Simulation summary

- lanthanum iron aluminum oxide La$_3$FeAl$_2$O$_9$ (space group #65), -0.8% uniaxial strain along [010]: AM05 electronic density of states near the Fermi level (within about 0.4 eV) 0.191 states/eV per atom, spin polarization ratio near the Fermi energy -34.62 %, largest local spin magnetic moment μ$_{spin}$ 3.400 μ_B
- AgCuInGaSe4 (space group I-4), +1% biaxial strain in the (100) plane: r²SCAN elastic strain energy 0.875 meV/atom, half-trace of the in-plane stress tensor (compression negative) 0.594 GPa
- Sr2Pd2Ag (space group P4/mbm): r²SCAN (remark: without LO-TO splitting) ω$_{max}$(Γ) 164 cm^-1
- Cd$_3$S$_2$Te$_2$Zn (space group #160), +1% biaxial strain in the (0001) plane: PET-MAD-S 1.6 (machine-learned potential) elastic strain energy 1.524 meV/atom, half-trace of the in-plane stress tensor (compression negative) 0.851 GPa
- Nb$_5$Pb intermetallic (space group #65), +3.6% shear strain between [001] and [100]: r2SCAN+rVV10 electronic density of states near the Fermi level (within about 0.2 eV) 0.779 states/eV per atom
- V3Ru3Ga2 (space group R3m): GGA-PBEsol atomic volume 13.2 Å^3/atom
- AsAuSe$_4$ (space group #15): r²SCAN electron effective mass m* 0.72 m₀
- sodium magnesium mercury fluoride Na$_2$MgHgF$_6$ (space group #146): r²SCAN theoretical direct band gap 3.037 eV
- Ti$_5$MnRh$_4$ intermetallic (space group #123): r²SCAN unit-cell edge length a 2.981 angstrom, c lattice constant 16.16 angstrom, density 8.159 g/cm3, average distance from each atom to its closest neighbor 2.624 angstrom
- CaMn$_2$Bi$_2$ intermetallic (space group #164): WC (remark: not the ground state) magnetic moment 1.83 μ_B/atom
- Mo$_3$Pt$_4$Co intermetallic (space group #35): GGA-PBEsol formation energy per atom -0.16 eV atom⁻¹
- BCMg$_4$ (space group #164), P-3m1 order with 100% unlike pairs: r²SCAN formation energy per atom 0.05 eV atom⁻¹
- CoF$_2$H$_4$O$_2$ (space group #12): PBEsol+DMFT largest lasting magnetic moment of any d shell in the paramagnetic regime 2.910 μ_B, max. d-shell μ$_{inst}$ 2.925 μ_B
- WPbO4 (space group P213), on the lattice of WSnO4: AM05 harmonic average of the effective mass of holes over crystal directions 4.275 m₀
- C$_6$H$_{12}$N$_2$S$_4$ (space group #2), at 4 GPa: MACE-MPA-0+D3(BJ) (machine-learned potential) atomic volume 9.3 Å^3/atom
- titanium aluminum oxide Ti$_2$AlO$_5$ (space group #63): r²SCAN formation energy per atom -3.29 eV atom⁻¹
- indium telluride In$_2$Te$_3$ (space group #109): LDA theoretical direct band gap 1.121 eV [measured: In2Te3 (F-43m): smallest direct gap = 1.14 eV (298 K)]
- Ti$_5$In$_2$Sn intermetallic (space group #139): OFR2 (remark: doubtful: it includes the strain energy of another functional's geometry) formation energy per atom -0.28 eV atom⁻¹
- AgAlSiTe2Se2 (space group P1): r²SCAN formation energy per atom -0.44 eV atom⁻¹
- tin lead mercury selenide Sn$_4$PbHgSe$_6$ (space group #12): TPSS optical reflectance for 589 nm light 58.68 %, RI at 589 nm 5.021, imaginary refractive index (589 nm) 3.515, RI at 193 nm 1.183, imaginary refractive index (193 nm) 1.469
- TaNb$_5$W$_4$Co$_2$ intermetallic (space group #107), on the lattice of TaNb5W4Mo2: GGA-PBEsol electronic density of states near the Fermi level (within about 0.4 eV) 0.863 states/eV per atom, spin polarization ratio near the Fermi energy 12.19 %, largest local spin magnetic moment μ$_{spin}$ 1.163 μ_B
- VGeO4 (space group I-4): r²SCAN unit-cell edge length a 5.126 angstrom, c lattice constant 8.130 angstrom, density 2.916 g/cm3, average distance from each atom to its closest neighbor 1.755 angstrom
- SrIr$_3$Ga$_2$ intermetallic (space group #191): SG4 (remark: doubtful) electronic density of states near the Fermi level (within about 0.2 eV) 0.519 states/eV per atom
- Mg$_4$MnSTe$_4$ (space group #82): mBEEF magnetic moment 0.50 μ_B/atom